Calculated properties

| Compound | Symmetry | System | Method | Remark | Result | experiment |
|---|---|---|---|---|---|---|
| In4Pt2Hf5 | #62 | - | r²SCAN | - | average volume per atom 20 Å3/atom | - |
| AlCuSi2As4 | #82 | - | r²SCAN | - | r2SCAN high-frequency relative permittivity 12.01 | - |
| tetragonal tungsten bronze barium sodium niobate | #100 | - | HSE | - | calculated lowest direct bandgap 4.17 eV; calculated electronic band gap E_g with SOC included 4.12 eV; calculated density 5.31 g/cc; energy relative to the most stable decomposition products 13 meV per atom | NaBa2Nb5O15 (Cmm2): smallest direct gap = 3.65 eV (single crystal, undoped polydomain crystal, grown from Na-poor composition, optical absorption), band gap = 3.47 eV (single crystal, indirect, undoped polydomain crystal, grown from Na-poor composition, optical absorption); NaBa2Nb5O15 (phase not stated): density = 5.42 g/cm³ (single crystal) |
| BiK2SbTe4 | #166 | - | HSE06 with spin-orbit coupling | - | HSE06 direct–fundamental gap difference including SOC 0.30 eV; HSE06 band gap reduction due to spin-orbit coupling 0.51 eV | - |
| Cd2HgTe3 | #9 | tellurium vacancy (V_Te) | the study of a defect in DD-RSH-CAM (with r2SCAN+rVV10's lattice and size correction) | - | DD-RSH-CAM acceptor ionisation energy of the defect, measured from the valence band edge 1.22 eV; ΔE between deepest V_anion level and nearest band edge (DD-RSH-CAM) 0.56 eV; donor ionisation energy E_C − E_D calculated with DD-RSH-CAM 0.56 eV | - |
| Ga2Fe6BC | #166 | - | r²SCAN | - | E_f 0.0 eV per atom | - |
| NbIrTi6Sr16O32 | #2 | - | r2SCANh | - | calculated band gap 2.0 eV | - |
| rock-salt barium oxide | - | - | r2SCAN, quasi-harmonic to first order | - | average linear CTE at room temperature (r2SCAN) 15.2 ×10⁻⁶ K⁻¹; r2SCAN average linear TEC in the range 300–1000 K 15.7 ×10⁻⁶ K⁻¹; thermodynamic Gruneisen parameter γ_th at room temperature from the r2SCAN meta-GGA 1.86; (∂P/∂T)_V at room temperature (r2SCAN) 3.39 MPa/K | linear thermal expansion coefficient = 17.8 10⁻⁶/K (cubic), Grüneisen parameter = 1.598 (rock salt, 296 K) |
| AlCsS2 | #15 | - | derived from HSE06, and from the study of self-trapping (r2SCAN, with the carrier's self-interaction removed), with any spin-orbit correction | - | calculated band gap (including any spin-orbit correction) minus the self-trapped hole level depth 3.52 eV | - |
| Os2YbP2 | #11 | - | r²SCAN | the magnetic order is undecided | maximum local magnetic moment 0.14 μ_B; magnetic polarization J 0.02 T; magnitude of the spin polarization at the Fermi level 44 % | - |
| (10-11) Bi3Pd2 surface | #194 | - | r²SCAN | - | WF 4.3 eV | - |
| (1 1 2) ZnCuTi2Ge2 surface | #31 | - | r²SCAN | - | surface energy γ 1.4 J/m2 | - |